DFT results

LAK on r2SCAN geometries run on melt-quenched amorphous InGaZnO4 (quench rate 270 K/ps), O atom (bonded to 2 Ga and 1 Zn; 2.83 Å from the defect) at an O vacancy holding one H (charge +1; as H on metal; the missing O was bonded to 1 In and 3 Zn; nearest metals Zn at 1.9 Å, Zn at 1.9 Å, Zn at 2.3 Å, In at 2.4 Å and Ga at 3.6 Å) (remark: such values missed their lab check; a learned potential made the glass; the sign means little, as η is near 1) finished: oxygen-17 quadrupolar coupling C_Q = 2.55 MHz
DFT-r2SCAN run on amorphous Ga2O3, O atom (bonded to 3 Ga; 3.39 Å from the defect) at an O vacancy (charge 0; the missing O was bonded to 3 Ga; nearest metals Ga at 1.2 Å, Ga at 1.9 Å, Ga at 2.5 Å, Ga at 3.3 Å and Ga at 3.4 Å) (remark: such values missed their lab check; a learned potential made the glass; includes a lasting rearrangement of the glass) finished: oxygen-17 quadrupolar coupling C_Q = -5.79 MHz, electric field gradient asymmetry parameter = 0.53
HSE06 on r2SCAN geometries run on amorphous indium zinc oxide with an atomic In:Zn ratio of 1:3, O atom (bonded to 2 In and 2 Zn; 3.09 Å from the defect) at an O vacancy holding one H (charge -1; as H on metal; the missing O was bonded to 1 In and 3 Zn; nearest metals In at 1.4 Å, Zn at 1.8 Å, Zn at 2.1 Å, Zn at 2.7 Å and Zn at 3.3 Å) (remark: such values missed their lab check; a learned potential made the glass; it may ionize in a larger cell; metals trap two of the electrons, and in HSE06 such forms are almost never as stable as charge +1; the sign means little, as η is near 1) finished: oxygen-17 quadrupolar coupling C_Q = -1.64 MHz